Calculated properties

Zn4SeSTe2 (space group Aem2) / optPBE-vdW / formation energy from the elements -0.62 eV/atom
caesium hexafluorohafnate (Cs2HfF6) (space group Fm-3m, no. 225) / HSE06 hybrid DFT (remark: doubtful: it includes the strain energy of another functional's geometry) / formation energy from the elements -3.60 eV/atom
LiC2N3 (space group Cmcm) / rVV10 / formation energy from the elements -0.19 eV/atom
MgHg2Zn2Te5 (space group C222_1, no. 20) / SOGGA / formation energy from the elements -0.32 eV/atom
BaAl2PbO6 (space group R-3, no. 148) / DFT (PBEsol) / formation energy from the elements -2.41 eV/atom
Hf6CrSn2 (space group P-62m, no. 189) / MACE-MPA-0 (machine-learned potential) / formation energy from the elements -0.26 eV/atom
MgScAlHfO6 (space group R3, no. 146) / DFT (PBEsol) / formation energy from the elements -3.30 eV/atom
Al5N3As2 (space group R3m) / PET-OMat-S (machine-learned potential) / formation energy from the elements -0.72 eV/atom